Simulation summary

amorphous indium-gallium oxide (2:1 In:Ga), O atom (bonded to 2 In and 1 Ga; 2.67 Å from the defect) at interstitial H (charge +1; as a hydroxyl; nearest metals Ga at 2.4 Å, In at 2.4 Å, Ga at 2.6 Å, Ga at 2.6 Å and In at 2.8 Å) | HSE06 on r2SCAN geometries (remark: such values missed their lab check; a learned potential made the glass; includes a lasting rearrangement of the glass) | C_Q(¹⁷O): 4.37 MHz
InGaZnO$_{4}$ in a low-density amorphous state at 4.75 g/cm³, O atom (bonded to 2 In and 2 Zn; 3.93 Å from the defect) at interstitial H (charge +1; as a hydroxyl; nearest metals Zn at 2.5 Å, Ga at 2.6 Å, Zn at 2.6 Å, In at 2.6 Å and In at 2.8 Å) | HSE06 on r2SCAN geometries (remark: such values missed their lab check; a learned potential made the glass) | C_Q(¹⁷O): 3.18 MHz
amorphous indium-zinc oxide (1:1 In:Zn), O atom (neighbours Zn at 1.91 Å (which has 4 O), Zn at 1.97 Å (3 O), In at 2.18 Å (5 O), In at 2.48 Å (6 O); 3.02 Å from the defect) at interstitial H (charge -1; as H on metal; nearest metals Zn at 1.6 Å, Zn at 1.8 Å, In at 2.6 Å, In at 2.8 Å and Zn at 3.2 Å) | HSE06 on r2SCAN geometries (remark: such values missed their lab check; a learned potential made the glass; usually not the lowest form at this charge; includes a lasting rearrangement of the glass) | C_Q(¹⁷O): 2.50 MHz | asymmetry parameter η of the electric field gradient tensor: 0.68
a-InGaZnO (In:Ga:Zn = 2:2:1), O atom (of a hydroxyl; neighbours Zn at 2.09 Å (which has 4 O), In at 2.16 Å (6 O), Zn at 2.18 Å (6 O); H at 0.977 Å; 0.98 Å from the defect) at interstitial H (charge +1; as a hydroxyl; nearest metals Zn at 2.4 Å, Zn at 2.6 Å, In at 2.7 Å, In at 2.7 Å and In at 2.8 Å) | HSE06 on r2SCAN geometries (remark: such values missed their lab check; a learned potential made the glass) | C_Q(¹⁷O): -5.55 MHz | asymmetry parameter η of the electric field gradient tensor: 0.57
a-InGaZnO (In:Ga:Zn = 5:1:3), O atom (bonded to 1 In, 1 Ga and 2 Zn; 3.18 Å from the defect) at an O vacancy holding one H (charge +1; as H on metal; the missing O was bonded to 3 In and 1 Ga; nearest metals Ga at 1.8 Å, In at 2.2 Å, In at 2.3 Å, In at 2.3 Å and In at 3.4 Å) | r2SCAN (remark: such values missed their lab check; a learned potential made the glass) | C_Q(¹⁷O): 3.16 MHz | asymmetry parameter η of the electric field gradient tensor: 0.05
In$_{2}$O$_{3}$ in the amorphous phase, O atom (bonded to 4 In; 3.09 Å from the defect) at interstitial H (charge +1; as a hydroxyl; nearest metals In at 2.6 Å, In at 2.6 Å, In at 2.6 Å, In at 3.1 Å and In at 3.5 Å) | LAK on r2SCAN geometries (remark: such values missed their lab check; a learned potential made the glass) | C_Q(¹⁷O): 3.02 MHz
a-InGaZnO (In:Ga:Zn = 10:1:1), O atom (bonded to 4 In; 3.03 Å from the defect) at an O vacancy holding one H (charge -1; as H on metal; the missing O was bonded to 3 In; nearest metals Ga at 1.6 Å, In at 2.1 Å, In at 2.1 Å, In at 2.2 Å and In at 3.9 Å) | r2SCAN (remark: such values missed their lab check; a learned potential made the glass; it may ionize in a larger cell; metals trap two of the electrons, and in HSE06 such forms are almost never as stable as charge +1) | C_Q(¹⁷O): 2.81 MHz | asymmetry parameter η of the electric field gradient tensor: 0.79
a-InGaZnO (In:Ga:Zn = 1:3:2), O atom (bonded to 2 Ga and 1 Zn at 1.84 to 1.93 Å), defect-free, melt-quenched sample 4 | r2SCAN (remark: such values missed their lab check; a learned potential made the glass) | C_Q(¹⁷O): 4.76 MHz | asymmetry parameter η of the electric field gradient tensor: 0.57
amorphous indium-zinc oxide (1:3 In:Zn), O atom (bonded to 4 Zn; 3.53 Å from the defect) at an O vacancy holding two H (charge +2; as one H on metal and a hydroxyl; the missing O was bonded to 1 In and 3 Zn; nearest metals Zn at 1.9 Å, Zn at 1.9 Å, In at 2.4 Å, Zn at 2.5 Å and Zn at 3.0 Å) | LAK on r2SCAN geometries (remark: such values missed their lab check; a learned potential made the glass) | C_Q(¹⁷O): -1.40 MHz
amorphous indium-zinc oxide (5:1 In:Zn), O atom (bonded to 2 In and 2 Zn; 2.97 Å from the defect) at interstitial H (charge -1; as H on metal; nearest metals Zn at 1.6 Å, In at 1.9 Å, In at 2.9 Å, Zn at 3.1 Å and In at 3.5 Å) | HSE06 on r2SCAN geometries (remark: such values missed their lab check; a learned potential made the glass; usually not the lowest form at this charge; the sign means little, as η is near 1) | C_Q(¹⁷O): -1.97 MHz
a-InGaZnO (In:Ga:Zn = 3:1:1), O atom (bonded to 1 In, 1 Ga and 1 Zn; 3.30 Å from the defect) at an O vacancy holding one H (charge -1; as H on metal; the missing O was bonded to 2 In and 2 Zn; nearest metals Zn at 2.0 Å, In at 2.3 Å, In at 2.4 Å, Ga at 2.5 Å and Zn at 2.6 Å) | r2SCAN (remark: such values missed their lab check; a learned potential made the glass; it may ionize in a larger cell; metals trap two of the electrons, and in HSE06 such forms are almost never as stable as charge +1) | C_Q(¹⁷O): 4.21 MHz | asymmetry parameter η of the electric field gradient tensor: 0.12
a-InGaZnO (In:Ga:Zn = 1:2:1), O atom (bonded to 2 In and 1 Ga; 3.99 Å from the defect) at an O vacancy (charge +2; the missing O was bonded to 1 In and 2 Ga; nearest metals Ga at 2.0 Å, In at 2.4 Å, Ga at 2.6 Å, Zn at 2.6 Å and In at 3.2 Å) | r2SCAN (remark: such values missed their lab check; a learned potential made the glass; includes a lasting rearrangement of the glass) | C_Q(¹⁷O): 5.66 MHz | asymmetry parameter η of the electric field gradient tensor: 0.88
a-InGaZnO (In:Ga:Zn = 4:2:3), O atom (bonded to 3 In; to 3 In and 1 Zn without the defect; 2.50 Å from the defect) at an O vacancy holding two H (charge +2; as one H on metal and a hydroxyl; the missing O was bonded to 1 In, 1 Ga and 2 Zn; nearest metals Ga at 1.8 Å, Zn at 2.1 Å, In at 2.5 Å, Zn at 2.9 Å and Zn at 3.5 Å) | HSE06 on r2SCAN geometries (remark: such values missed their lab check; a learned potential made the glass) | C_Q(¹⁷O): 4.59 MHz
amorphous indium-zinc oxide (2:1 In:Zn), O atom (bonded to 5 In; 3.56 Å from the defect) at interstitial H (charge +1; as a hydroxyl; nearest metals Zn at 2.3 Å, In at 2.6 Å, In at 2.6 Å, Zn at 2.6 Å and In at 2.9 Å) | LAK on r2SCAN geometries (remark: such values missed their lab check; a learned potential made the glass) | C_Q(¹⁷O): 2.95 MHz
a-InGaZnO (In:Ga:Zn = 1:1:2), O atom (bonded to 1 Ga and 3 Zn at 1.87 to 2.18 Å), defect-free, melt-quenched sample 4 | r2SCAN (remark: such values missed their lab check; a learned potential made the glass; the sign means little, as η is near 1) | C_Q(¹⁷O): 3.58 MHz | asymmetry parameter η of the electric field gradient tensor: 1
amorphous In-Ga-Zn oxide (In:Ga:Zn = 2:1:2), O atom (bonded to 2 In and 2 Zn; 3.31 Å from the defect) at an O vacancy (charge +2; the missing O was bonded to 2 In and 2 Zn; nearest metals Zn at 1.8 Å, In at 2.3 Å, Zn at 2.9 Å, In at 2.9 Å and Zn at 3.2 Å) | LAK on r2SCAN geometries (remark: such values missed their lab check; a learned potential made the glass) | C_Q(¹⁷O): -1.27 MHz
amorphous In-Ga-Zn oxide (In:Ga:Zn = 4:1:1), O atom (bonded to 3 In; 3.54 Å from the defect) at an O vacancy holding one H (charge +1; as H on metal; the missing O was bonded to 4 In; nearest metals In at 2.0 Å, In at 2.3 Å, In at 2.6 Å, In at 2.6 Å and In at 3.5 Å) | r2SCAN (remark: such values missed their lab check; a learned potential made the glass) | C_Q(¹⁷O): 3.27 MHz | asymmetry parameter η of the electric field gradient tensor: 0.55
a-InGaZnO (In:Ga:Zn = 2:1:1), O atom (bonded to 1 Ga and 2 Zn; 1.49 Å from the defect) at interstitial H (charge -1; as a hydroxyl; nearest metals Ga at 2.4 Å, Zn at 2.5 Å, In at 2.6 Å, Zn at 2.7 Å and Ga at 3.1 Å) | r2SCAN (remark: such values missed their lab check; a learned potential made the glass; metals trap two of the electrons, and in HSE06 such forms are almost never as stable as charge +1; includes a lasting rearrangement of the glass) | C_Q(¹⁷O): 3.69 MHz | asymmetry parameter η of the electric field gradient tensor: 0.83
amorphous indium-zinc oxide (1:5 In:Zn), O atom (bonded to 4 Zn; 3.02 Å from the defect) at an O vacancy (charge 0; the missing O was bonded to 1 In and 3 Zn; nearest metals Zn at 1.7 Å, Zn at 1.8 Å, Zn at 2.1 Å, In at 2.2 Å and Zn at 2.9 Å) | HSE06 on r2SCAN geometries (remark: such values missed their lab check; a learned potential made the glass; it may ionize in a larger cell) | C_Q(¹⁷O): -2.61 MHz
amorphous gallium-zinc oxide (1:5 Ga:Zn), O atom (bonded to 4 Zn at 1.93 to 2.08 Å), defect-free, melt-quenched sample 2 | HSE06 on r2SCAN geometries (remark: such values missed their lab check; a learned potential made the glass) | C_Q(¹⁷O): -2.10 MHz
a-InGaZnO (In:Ga:Zn = 3:1:2), O atom (bonded to 1 In, 1 Ga and 2 Zn; 3.16 Å from the defect) at interstitial H (charge -1; as a hydroxyl; nearest metals Zn at 2.2 Å, In at 2.4 Å, In at 2.6 Å, In at 2.7 Å and Ga at 3.0 Å) | LAK on r2SCAN geometries (remark: such values missed their lab check; a learned potential made the glass; metals trap two of the electrons, and in HSE06 such forms are almost never as stable as charge +1) | C_Q(¹⁷O): 1.78 MHz
amorphous indium-gallium oxide (1:1 In:Ga), O atom (bonded to 2 In and 1 Ga; 3.80 Å from the defect) at an O vacancy holding two H (charge +2; as one H on metal and a hydroxyl; the missing O was bonded to 1 In and 2 Ga; nearest metals Ga at 1.8 Å, Ga at 1.9 Å, In at 2.4 Å, Ga at 3.4 Å and In at 3.8 Å) | LAK on r2SCAN geometries (remark: such values missed their lab check; a learned potential made the glass) | C_Q(¹⁷O): 4.15 MHz
amorphous Ga-Zn oxide (Ga:Zn = 5:1), O atom (bonded to 1 Ga and 3 Zn; 2.79 Å from the defect) at interstitial H (charge -1; as H on metal; nearest metals Zn at 1.7 Å, Ga at 1.7 Å, Zn at 3.1 Å, Ga at 3.2 Å and Zn at 3.2 Å) | r2SCAN (remark: such values missed their lab check; a learned potential made the glass; usually not the lowest form at this charge; includes a lasting rearrangement of the glass) | C_Q(¹⁷O): 4.06 MHz | asymmetry parameter η of the electric field gradient tensor: 0.58
a-InGaZnO (In:Ga:Zn = 1:4:1), O atom (of a hydroxyl; neighbours Ga at 2.01 Å (which has 5 O), Ga at 2.11 Å (6 O), In at 2.25 Å (5 O); H at 0.991 Å; 0.99 Å from the defect) at an O vacancy holding two H (charge +2; as one H on metal and a hydroxyl; the missing O was bonded to 3 Ga; nearest metals Ga at 1.8 Å, Ga at 2.4 Å, Ga at 2.8 Å, Ga at 2.9 Å and Ga at 3.1 Å) | LAK on r2SCAN geometries (remark: such values missed their lab check; a learned potential made the glass) | C_Q(¹⁷O): -4.27 MHz | asymmetry parameter η of the electric field gradient tensor: 0.58
amorphous indium-gallium oxide (3:1 In:Ga), O atom (neighbours Ga at 1.83 Å (which has 4 O), In at 2.12 Å (5 O), In at 2.14 Å (6 O); 3.62 Å from the defect) at an O vacancy (charge 0; the missing O was bonded to 2 In and 1 Ga; nearest metals Ga at 1.6 Å, In at 2.0 Å, In at 2.6 Å, In at 2.9 Å and In at 3.7 Å) | LAK on r2SCAN geometries (remark: such values missed their lab check; a learned potential made the glass) | C_Q(¹⁷O): 5.20 MHz | asymmetry parameter η of the electric field gradient tensor: 0.37
a-InGaZnO (In:Ga:Zn = 2:3:1), O atom (bonded to 1 In and 2 Ga; 2.58 Å from the defect) at an O vacancy (charge +2; the missing O was bonded to 2 Ga and 1 Zn; nearest metals Zn at 1.6 Å, Ga at 2.4 Å, Ga at 2.7 Å, Zn at 3.5 Å and Ga at 3.5 Å) | r2SCAN (remark: such values missed their lab check; a learned potential made the glass) | C_Q(¹⁷O): 4.58 MHz | asymmetry parameter η of the electric field gradient tensor: 0.44